First-principles data

Task: estimate the RPBE result for AsH3 adsorbed on bare Cu(111) (coverage 1.14 per nm², intact).
Answer: shortest As(adsorbate)-Cu(surface) bond length 2.49 Å